| formula | symmetry | case | functional | result |
|---|---|---|---|---|
| Al3GaN6Sc2 | Cm, monoclinic | - | PBEsol | volume 10 A^3/atom |
| MoSSe | - | sheet, +3% equibiaxial in-plane strain | SCAN | E(ε) − E(0) 25.35 meV per atom; mean in-plane stress (σxx + σyy)/2 (negative in compression) 4.263 N/m |